Formula; Symmetry; Theory; Volume per atom [Å3/atom]
Mg₂PbP₂; P-3m1, #164; r2SCAN+rVV10; 22.5